When the reaction SiH2Cl2(g) → SiH2Cl* + Cl* (dissociative adsorption) at the two atoms of one dimer (bare Si and bare Si) on H/Si(001)-(2×1), H-covered everywhere but the reaction site (2.36 nm² simulation cell) is calculated with HSE06-D3(BJ)//r2SCAN+rVV10 with a ωB97M-V cluster correction (remark: not checked against measurements), the adsorption energy before reaction (negative if bound) is -0.53 eV and the reaction energy (from the separated reactants to the product) is -2.50 eV.
When Lu-doped wurtzite AlN with Lu on 8.33% of cation sites (zero stress, one Al44Lu4N48 SQS supercell, coherent switching path through the planar layered-hexagonal structure) is calculated with LDA (remark: the same calculation in r2SCAN+rVV10 missed its lab check; real films switch at far lower fields), the intrinsic coercive field from the path's steepest slope (forward) is 24.1 MV/cm and the intrinsic coercive field from the path's steepest slope (backward) is 24.1 MV/cm.
We ran r²SCAN on a Ga atom (neighbours O at 1.82, 1.83 and 1.84 Å; H at 1.60 Å; nearest metal Ga at 2.84 Å; 1.6 Å from the defect) at an O vacancy holding one H (charge -1; as H on metal; the missing O was bonded to 1 Ga and 2 Zn; nearest metals Zn at 1.9 Å, Ga at 2.0 Å, Zn at 2.1 Å, Ga at 2.6 Å and Zn at 2.9 Å) in amorphous InGaZnO4 (remark: such values missed their lab check; a learned potential made the glass; metals trap two of the electrons, and in HSE06 such forms are almost never as stable as charge +1; includes a lasting rearrangement of the glass) and found that its quadrupole coupling C_Q of ⁷¹Ga is -7.9 MHz and its field-gradient asymmetry η is 0.43.
We ran PBEsol on HSE06 geometries on N on As's site next to a vacancy of As in zinc-blende GaAs (F-43m) (charge 0, spin 1/2, about C1 symmetry, nucleus: N with 4 Ga at 2.04 to 2.07 Å, part of the defect, 2.07 Å from the atom with the most spin) (remark: this charge is never the stable one) and found that its isotropic ¹⁴N hyperfine coupling a is 36.1 MHz, its axial ¹⁴N hyperfine coupling b (A∥ = a + 2b) is 2.72 MHz, its quadrupole coupling eQVzz/h of ¹⁴N is -0.46 MHz and its net spin on the atom (in its Voronoi cell) is 0.072 electrons.
We ran r2SCAN + SOC + Boltzmann transport with a constant mean free path on CuAuSn (I4/mmm) (r2SCAN-relaxed structure) (remark: the same calculation in r2SCAN missed its lab check) and found that its ordinary weak-field Hall coefficient at 295 K (negative if electron-like) (field along a) is -0.568 ×10⁻¹⁰ m³/C, its ordinary weak-field Hall coefficient at 295 K (negative if electron-like) (field along c) is -0.515 ×10⁻¹⁰ m³/C and its ordinary weak-field Hall coefficient at 295 K (negative if electron-like) (averaged over directions) is -0.551 ×10⁻¹⁰ m³/C.
We ran r2SCAN on r2SCAN+rVV10 geometries on a surface O atom (bonded to 3 Hf; 3.9 Å below the adsorbate-free surface's top heavy atom) beside intact adsorbed TaCl5 on amorphous HfO2 with 6.7 OH per nm² (coverage 0.84 per nm²) (remark: one small patch, and a learned potential made the glass; a bond of the surface opens) and found that its Bader charge of O (ground state) is -1.28 e and its Bader charge of O (with the core hole, counting its charge) is -0.78 e.
We ran rev-vdW-DF2//r2SCAN+rVV10 on the reaction [C2H2N3]* + MoCl5 → Cl* + [C2H2N3]MoCl4* at a full inhibitor layer of 1,2,4-triazole (bound by triazole → C2H2N3* + ½ H2; 5.6 per nm²) on bare (100) face of TiN (1.78 nm² periodic slab model) (remark: not checked against measurements; from a constrained structure, not a true saddle; its electronic state is in doubt) and found that its activation barrier (from the adsorbed state) is 4.97 eV.
When an isolated [100] nanowire with a diameter of 0.48 nm, made of PtAl (P213) (modeled as a periodic Al3Pt3 cell of 6 atoms) is calculated with RPBE on rescaled r2SCAN geometries (remark: partly reconstructed from the ideal cut), the density of states at the Fermi level is 0.395 states/(eV atom).